Computed values

Task: estimate the r²SCAN result for an In atom (with a share of the trapped electrons; neighbours O at 2.06, 2.15, 2.18 and 2.27 Å; nearest metal In at 2.82 Å; 2.25 Å from the defect) at an O vacancy holding one H (charge -1; as H on metal; the missing O was bonded to 3 In; nearest metals In at 1.7 Å, In at 2.0 Å, In at 2.3 Å, In at 2.9 Å and Zn at 3.4 Å) in amorphous In-Zn mixed oxide with a molar In-to-Zn ratio of 5:1 (remark: not checked against measurements; a learned potential made the glass; the structure isn't a minimum in HSE06; it may ionize in a larger cell; metals trap two of the electrons, and in HSE06 such forms are almost never as stable as charge +1; without the cell's charged background, about 0.2 eV higher per unit of positive charge; with the core hole its sign may differ).
Answer: In 1s binding energy shift in the initial-state approximation, relative to the In mean in the pristine film 0.08 eV and initial-state ΔBE(In 1s) vs. the same atom without the defect 0.46 eV

Task: estimate the r²SCAN result for an In atom (bonded to 5 O; 3.45 Å from the defect) (the higher in shift of 2 such) at an O vacancy with one H 3.7 Å away (charge -1; as H on metal; the missing O was bonded to 2 In and 1 Ga; the metals nearest to the vacant site are In at 2.0 Å, In at 2.0 Å, In at 3.4 Å, In at 3.4 Å and In at 3.5 Å) in amorphous In-Ga oxide (In:Ga = 3:1) (remark: not checked against measurements; a learned potential made the glass; metals trap two of the electrons, and in HSE06 such forms are almost never as stable as charge +1; without the cell's charged background, about 0.2 eV higher per unit of positive charge; with the core hole its sign may differ).
Answer: In 1s binding energy shift in the initial-state approximation, relative to the In mean in the pristine film -0.09 eV and initial-state ΔBE(In 1s) vs. the same atom without the defect -0.03 eV

Q: What does r²SCAN give for an In atom (bonded to 5 O; 3.41 Å from the defect) at interstitial H (charge +1; as a hydroxyl; nearest metals In at 2.5 Å, Ga at 2.5 Å, In at 2.6 Å, In at 2.7 Å and Zn at 2.8 Å) in amorphous In-Ga-Zn oxide (In:Ga:Zn = 3:1:2) (remark: not checked against measurements; a learned potential made the glass; without the cell's charged background, about 0.2 eV higher per unit of positive charge; with the core hole its sign may differ)?
A: The In 1s binding energy shift in the initial-state approximation, relative to the In mean in the pristine film is 0.30 eV and the initial-state ΔBE(In 1s) vs. the same atom without the defect is -0.03 eV.

Q: What does r²SCAN give for an In atom (bonded to 5 O; to 6 O without the defect; 2.56 Å from the defect) at an O vacancy with one H 2.7 Å away (charge -1; as H on metal; the missing O was bonded to 4 In; the metals nearest to the vacant site are In at 1.9 Å, In at 2.3 Å, In at 2.6 Å, In at 2.7 Å and In at 2.8 Å) in a-In–Ga–Zn–O with cation ratio In:Ga:Zn = 3:1:1 (remark: not checked against measurements; a learned potential made the glass; it may ionize in a larger cell; metals trap two of the electrons, and in HSE06 such forms are almost never as stable as charge +1; without the cell's charged background, about 0.2 eV higher per unit of positive charge; with the core hole its sign may differ)?
A: The In 1s binding energy shift in the initial-state approximation, relative to the In mean in the pristine film is 0.21 eV and the initial-state ΔBE(In 1s) vs. the same atom without the defect is 0.10 eV.

Task: estimate the r²SCAN result for an In atom (with a share of the trapped electrons; neighbours O at 2.13, 2.14, 2.15 and 2.33 Å; nearest metal In at 2.74 Å; 4.39 Å from the defect) at interstitial H (charge -1; as a hydroxyl; nearest metals Ga at 2.4 Å, In at 2.6 Å, In at 2.7 Å, In at 2.7 Å and In at 3.2 Å) in amorphous In-Ga-Zn oxide (In:Ga:Zn = 10:1:1) (remark: not checked against measurements; a learned potential made the glass; metals trap two of the electrons, and in HSE06 such forms are almost never as stable as charge +1; includes a lasting rearrangement of the glass; without the cell's charged background, about 0.2 eV higher per unit of positive charge; with the core hole its sign may differ).
Answer: In 1s binding energy shift in the initial-state approximation, relative to the In mean in the pristine film 0.23 eV and initial-state ΔBE(In 1s) vs. the same atom without the defect 0.25 eV

Task: estimate the r²SCAN result for an In atom (bonded to 6 O; 3.34 Å from the defect) at interstitial H (charge -1; as H on metal; nearest metals In at 1.7 Å, Zn at 1.8 Å, In at 2.1 Å, In at 3.3 Å and In at 3.4 Å) in amorphous In-Zn mixed oxide with a molar In-to-Zn ratio of 2:1 (remark: not checked against measurements; a learned potential made the glass; usually not the lowest form at this charge; without the cell's charged background, about 0.2 eV higher per unit of positive charge; with the core hole its sign may differ).
Answer: In 1s binding energy shift in the initial-state approximation, relative to the In mean in the pristine film 0.20 eV and initial-state ΔBE(In 1s) vs. the same atom without the defect -0.15 eV

Task: estimate the r²SCAN result for an In atom (bonded to 5 O; 3.14 Å from the defect) at interstitial H (charge +1; as a hydroxyl; nearest metals Ga at 2.5 Å, In at 2.7 Å, Zn at 2.8 Å, Ga at 3.1 Å and In at 3.1 Å) in amorphous In-Ga-Zn oxide (In:Ga:Zn = 3:2:1) (remark: not checked against measurements; a learned potential made the glass; includes a lasting rearrangement of the glass; without the cell's charged background, about 0.2 eV higher per unit of positive charge; with the core hole its sign may differ).
Answer: In 1s binding energy shift in the initial-state approximation, relative to the In mean in the pristine film 0.35 eV and initial-state ΔBE(In 1s) vs. the same atom without the defect 0.10 eV

Task: estimate the r²SCAN result for an In atom (with a share of the trapped electrons; neighbours O at 2.15, 2.21, 2.26, 2.41 and 2.58 Å; nearest metal Ga at 2.79 Å; 1.75 Å from the defect) at an O vacancy (charge 0; the missing O was bonded to 2 In and 1 Ga; nearest metals Ga at 1.5 Å, In at 1.8 Å, In at 2.3 Å, Ga at 3.4 Å and Ga at 3.4 Å) in amorphous In-Ga oxide (In:Ga = 1:2) (remark: not checked against measurements; a learned potential made the glass; with the core hole its sign may differ).
Answer: In 1s binding energy shift in the initial-state approximation, relative to the In mean in the pristine film 0.49 eV and initial-state ΔBE(In 1s) vs. the same atom without the defect 0.52 eV

Q: What does r²SCAN give for an In atom (bonded to 6 O; 2.54 Å from the defect) at interstitial H (charge +1; as a hydroxyl; nearest metals In at 2.5 Å, In at 2.5 Å, In at 2.6 Å, In at 2.9 Å and Ga at 3.0 Å) in amorphous In-Ga oxide (In:Ga = 2:1) (remark: not checked against measurements; a learned potential made the glass; without the cell's charged background, about 0.2 eV higher per unit of positive charge; with the core hole its sign may differ)?
A: The In 1s binding energy shift in the initial-state approximation, relative to the In mean in the pristine film is -0.23 eV and the initial-state ΔBE(In 1s) vs. the same atom without the defect is 0.11 eV.